Simulation summary

Q: What does Boltzmann equation in the hybrid HSE06 give for O4 Ta1 V1 (space group I4_1md) (remark: without scattering by spins)?
A: The κL anisotropy (max/min) at 300 K from the HSE06 phonon BTE is 1.05, the HSE06-BTE phonon thermal conductivity at 300 K, minimised over all directions is 12.22 W/mK and the directionally averaged HSE06 κL at 300 K is 12.7 W/mK.

Q: What does Boltzmann equation in the hybrid HSE06+D3 give for Bi2 Sn2 Te5 (space group P-3m1) (remark: relaxed again to a volume 9% smaller than its try's)?
A: The κL anisotropy (max/min) at 300 K from the HSE06 phonon BTE is 1.46, the relative weight of the Wigner coherence term in κ_lat at 300 K (BTE with the HSE06 hybrid functional) is 11.54 %, the avg. phonon linewidth/frequency (300 K, BTE, HSE06) is 2.00 %, the phonon thermal conductivity κph at 300 K in the direction of poorest heat conduction, calculated with HSE06 is 1.52 W/mK and the direction-averaged lattice thermal conductivity κ_lat at 300 K from the HSE06 phonon BTE is 1.98 W/mK.

Task: estimate the Boltzmann equation in the hybrid HSE06 result for Ag1 Cu1 Sn1 Te4 Zn1 (space group I-4) (remark: k-mesh untested).
Answer: κL anisotropy (max/min) at 300 K from the HSE06 phonon BTE 1.28, HSE06-BTE phonon thermal conductivity at 300 K, minimised over all directions 2.91 W/mK and directionally averaged HSE06 κL at 300 K 3.45 W/mK

Q: What does Boltzmann equation in the hybrid HSE06 give for As2 Ca1 Ni1 O7 (space group P2_1/c) (remark: without scattering by spins)?
A: The κL anisotropy (max/min) at 300 K from the HSE06 phonon BTE is 1.35, the HSE06-BTE phonon thermal conductivity at 300 K, minimised over all directions is 1.76 W/mK and the directionally averaged HSE06 κL at 300 K is 2.02 W/mK.